First-principles data

compound & symmetry & system & method & remark & result \\
\hline
Nb4IrPd3Si4 & Pm & neutral C_i, vs. pure elements, 24 atoms/cell & LDA & doubtful: it includes the strain energy of another functional's geometry & formation energy 1.68 eV \\
YSc2Al & P4mm & - & r²SCAN & - & calculated band gap 0.00 eV \\
Hf5TiN6 & R32 & Pb_Hf (site 1 of 2), site fraction 1/20 & SOGGA11 & - & average DOS within approximately ±0.4 eV of the Fermi level 0.282 states/eV per atom \\
Fe2Pd6Au & Fmmm & - & MACE-MPA-0 (machine-learned potential) & - & cell volume per atom 15.1 Å^3/atom \\
Ba3Au4 & R-3 & neutral Vac_Au (site 2 of 3), 28 atoms per supercell & r²SCAN & - & average outward breathing displacement of the defect's nearest neighbours 0.055 angstrom; largest displacement magnitude among host-lattice atoms 0.234 angstrom \\
TiP2O6F2 & P-3 & Ge_P, site fraction 1/6 & rVV10 & - & energy of substitution 4.36 eV \\
Cd3Zn2Te5 & Cm & (010) surface, 6.7 Å film & r2SCAN+rVV10 & - & ionisation energy 5.51 eV \\
La5Ga2Sn & I4/mcm & neutral H interstitial, 32-atom cell, from the pure elements & r2SCAN+SOC & doubtful: it includes the strain energy of another functional's geometry & formation energy -0.84 eV \\
Nb5Te & Cmmm & (010) facet, d_slab = 20.6 Å & r2SCAN+SOC & - & vacuum work function 4.85 eV \\
LiRaAgAs2 & I-4m2 & neutral Ag-on-Li antisite, 25-atom cell & HSE06 & doubtful: the average over energy may be far from the value at the Fermi level itself, and can even change the other way & average DOS within approximately ±0.4 eV of the Fermi level 0.108 states/eV per atom \\
CdZn3Se4 & Pmm2 & - & r²SCAN & - & cell length a 4.071 angstrom; b-axis length 8.185 angstrom; unit-cell parameter c 5.793 angstrom \\
TaS2 & - & sheet & HISS & - & vacuum work function 5.24 eV \\
CuSbF6 & P-31c & Ni_Cu, site fraction 1/6 & PBEsol & - & energy of substitution 0.16 eV \\
CrPt6Sb & P4/mmm & neutral Vac_Pt (next to 2 Cr, 8 Pt and 2 Sb), vs. pure elements, 32 atoms/cell & PBEsol & - & formation energy 0.91 eV \\
CrMo3C2N2 & P3m1 & - & PBEsol & - & calculated band gap 0.00 eV \\
L12 CoPt3 & - & Zr_Co, site fraction 1/8 & N12 & doubtful & total spin moment per cell 19.16 μB \\
Ba4Au2AsP & P2/m & - & LDA & - & calculated maximum bandgap in the neighbourhood of the Fermi energy 0.508 eV; calculated HOMO-LUMO energy gap ΔEHL 0.508 eV \\
KLi6BiO6 & R-3m & Sn_Bi, site fraction 1/4 & PBEsol & - & energy of substitution -0.42 eV \\
In4GaPAs4 & Cm & Sb_As (site 4 of 4), 25% Sb doping & HSE06 & - & calculated maximum bandgap in the neighbourhood of the Fermi energy 0.409 eV; calculated HOMO-LUMO energy gap ΔEHL 0.409 eV \\
YZrB4 & P6/mmm & (11-20) facet, d_slab = 4.8 Å & HSE06 & - & average DOS within approximately ±0.2 eV of the Fermi level 0.204 states/eV per atom \\
MgZn2O3 & P-3m1 & (10-10) facet, d_slab = 5.2 Å & r2SCAN+D3(BJ) & - & ionisation energy 5.12 eV \\
Ca5Ag & C2/m & neutral Vac_Ca (10-fold site), 36 atoms per supercell & LDA & - & average DOS within approximately ±0.4 eV of the Fermi level 1.111 states/eV per atom \\
Ga4Se3S & C2/m & two-dimensional crystal, 2-layer stack & r2SCAN+rVV10 & - & cleaving energy 0.25 J m-2 \\
NiAuSn6 & R-3 & (10-10) facet, d_slab = 9.2 Å & TM & - & vacuum work function 4.04 eV \\
CaPt2O4 & P42/mmc & Cu_Pt, site fraction 1/8 & HSE06 & - & average DOS within approximately ±0.4 eV of the Fermi level 0.338 states/eV per atom \\
Sr5Pt2Sn & Fmmm & Ag_Pt, site fraction 1/8 & r²SCAN & - & cell length a 11.74 angstrom; b-axis length 11.72 angstrom; unit-cell parameter c 15.39 angstrom; mean dopant–nearest-neighbour distance 2.788 angstrom; change in average atomic volume 1.164 % \\
V6IrGa & Pm-3 & Li_Ga, site fraction 1/4 & PBEsol & - & energy of substitution 2.44 eV \\
Y2PdCuAl4 & Amm2 & - & HSE06 & doubtful: it includes the strain energy of another functional's geometry & enthalpy of formation -0.73 eV per atom \\
Pt2Al & Pnma & (100) facet, d_slab = 8.1 Å & PBEsol & - & vacuum work function 4.78 eV \\
Y4Lu4C3N & C2/m & - & BEEF-vdW & doubtful: it includes the strain energy of another functional's geometry & enthalpy of formation -0.55 eV per atom \\
MgZrRhZn & F-43m & (110) surface, 6.8 Å film & r²SCAN & - & average DOS within approximately ±0.2 eV of the Fermi level 0.743 states/eV per atom \\
CaMgCu2P2 & P-3m1 & - & r²SCAN & - & average DOS within approximately ±0.2 eV of the Fermi level 0.058 states/eV per atom \\